Calculated properties

With rev-vdW-DF2, we obtain for scandium substituting for a single silicon atom 0.6 Å beneath the nickel-terminated (100) surface of delta-Ni2Si (c > a > b cell setting) a Δz of Sc from the topmost clean-surface atoms (positive outward) of -0.22 Å, a shift of Sc from its lattice site of 0.45 Å, a nearest-neighbor Sc–Ni distance of 2.45 Å, a Bader charge of the scandium atom of 1.34 e and a maximum relaxation distance of any host atom of 0.30 Å.